Simulation summary

A two-dimensional (2D) nanosheet of WSSe (space group R3m) (1 layer) was studied in LAK (remark: doubtful), where its electron affinity equals 3.1 eV.
Within PBEsol, the GeSnO4(010) surface (space group Cmmm) (13.1 Å film) is found to have an electron affinity of 6.5 eV.